Simulation summary

- a shorted capacitor of polar (Pca21) Hf0.5Zr0.5O2 (001) between W(110) electrodes, 8 cation planes thick, ordered alloy, bcc W strained to fit the film, abrupt single-domain model, polarization counted from cubic fluorite, with Zr in place of all the outermost cations at its top interface, polarized away from the top interface: r2SCAN+rVV10 (remark: not checked against measurements) polarisation perpendicular to the film for its central atomic structure at E = 0, relative to Fm-3m fluorite 58.5 μC/cm2, electric displacement D at the film center 59.6 μC/cm2, out-of-plane strain at the film center relative to bulk with the same in-plane lattice parameters -0.2 %, mean out-of-plane polar shift between the cation and anion sublattices in the bulk 0.29 angstrom
- short-circuited TiB₂(0001)/HfO₂(001)/TiB₂(0001) capacitor with a polar Pca2_1 film and Ti-terminated electrodes, 8 cation layers, mismatch taken up by straining the AlB₂-type TiB₂, abrupt interfaces, no domain walls, P = 0 taken at cubic fluorite: r2SCAN+rVV10 (remark: not checked against measurements) polarisation perpendicular to the film for its central atomic structure at E = 0, relative to Fm-3m fluorite 51.0 μC/cm2, electric displacement D at the film center 49.9 μC/cm2, out-of-plane strain at the film center relative to bulk with the same in-plane lattice parameters 0.1 %, mean out-of-plane polar shift between the cation and anion sublattices in the bulk 0.29 angstrom
- a shorted capacitor of tetragonal (P42/nmc) HfO2 (100) between Ir(110) electrodes, 8 cation planes thick, clamped to the polar phase's lattice, pseudocubic indices, fourfold axis in the plane along the polar phase's long axis, fcc Ir strained to fit the film, abrupt single-domain model: r2SCAN+rVV10 (remark: not checked against measurements) polarisation perpendicular to the film for its central atomic structure at E = 0, relative to Fm-3m fluorite 0.7 μC/cm2, electric displacement D at the film center 0.6 μC/cm2, out-of-plane strain at the film center relative to bulk with the same in-plane lattice parameters 0.3 %
- a shorted capacitor of polar (Pca21) ZrO2 (001) between W(110) electrodes, 10 cation planes thick, bcc W strained to fit the film, abrupt single-domain model, polarization counted from cubic fluorite: r2SCAN+rVV10 (remark: not checked against measurements) polarisation perpendicular to the film for its central atomic structure at E = 0, relative to Fm-3m fluorite 56.6 μC/cm2, electric displacement D at the film center 57.3 μC/cm2, out-of-plane strain at the film center relative to bulk with the same in-plane lattice parameters -0.2 %, mean out-of-plane polar shift between the cation and anion sublattices in the bulk 0.29 angstrom
- capacitor stack at 0 V (film: wurtzite Ga₀.₆₇Sc₀.₃₃N (0001), both electrodes: B-terminated TiB₂ (0001)), 8 cation layers, ordered alloy with the minority cation in zigzag chains, AlB₂-structure TiB₂ electrodes strained to the film's in-plane lattice, single domain: r2SCAN+rVV10 (remark: not checked against measurements; the electrode is strained by up to 5.3%; an electrode reconstructed; an interface reacted) out-of-plane polarization change ΔP_z from the layered hexagonal phase to the film-center structure at zero field 119.0 μC/cm2, electric displacement D at the film center 121.8 μC/cm2, out-of-plane strain at the film center relative to bulk with the same in-plane lattice parameters 0.5 %
- short-circuited Mo(110)/wurtzite Al₀.₆₇Sc₀.₃₃N(0001)/Mo(110) capacitor, 8 cation planes thick, ordered alloy with zigzag chains of the rarer cation, bcc Mo strained to fit the film, abrupt single-domain model, with Hf in place of all the outermost cations at its top interface, polarized away from the top interface: r2SCAN+rVV10 (remark: not checked against measurements) out-of-plane polarization change ΔP_z from the layered hexagonal phase to the film-center structure at zero field 109.2 μC/cm2, electric displacement D at the film center 110.6 μC/cm2, out-of-plane strain at the film center relative to bulk with the same in-plane lattice parameters 0.5 %, mean out-of-plane polar shift between the cation and anion sublattices in the bulk 0.50 angstrom
- zero-bias MIM junction of FE Hf₀.₅Zr₀.₅O₂(001) (Pca2_1) with Mo(110) on both sides, 8 ML (cation planes), ordered, bcc Mo strained in-plane to the film, sharp interfaces, single domain, cubic-fluorite reference for P, top-interface terminal cations all swapped for V with 1/2 extra O each, P away from the top interface: r2SCAN+rVV10 (remark: not checked against measurements) polarisation perpendicular to the film for its central atomic structure at E = 0, relative to Fm-3m fluorite 48.2 μC/cm2, out-of-plane strain at the film center relative to bulk with the same in-plane lattice parameters 0.1 %, mean out-of-plane polar shift between the cation and anion sublattices in the bulk 0.29 angstrom
- MFM capacitor at 0 V (ferroelectric: Pca21 Hf₀.₅Zr₀.₅O₂ (111), both electrodes: Pt (111)), 6 cation planes thick, ordered alloy, fcc Pt strained to fit the film, abrupt single-domain model, polarization counted from cubic fluorite, with 1/2 H added for each outermost cation at its top interface, polarized toward the top interface: r2SCAN+rVV10 (remark: not checked against measurements; an electrode reconstructed) polarisation perpendicular to the film for its central atomic structure at E = 0, relative to Fm-3m fluorite 29.9 μC/cm2, electric displacement D at the film center 29.2 μC/cm2, out-of-plane strain at the film center relative to bulk with the same in-plane lattice parameters -0.1 %
- short-circuited TiC(111)/HfO₂(001)/TiC(111) capacitor with a polar Pca2_1 film and C-terminated electrodes, 8 cation planes thick, rock-salt TiC strained to fit the film, single domain, polarization counted from cubic fluorite: r2SCAN+rVV10 (remark: not checked against measurements; an electrode reconstructed; an interface reacted) polarisation perpendicular to the film for its central atomic structure at E = 0, relative to Fm-3m fluorite 66.1 μC/cm2, electric displacement D at the film center 69.1 μC/cm2, out-of-plane strain at the film center relative to bulk with the same in-plane lattice parameters -0.7 %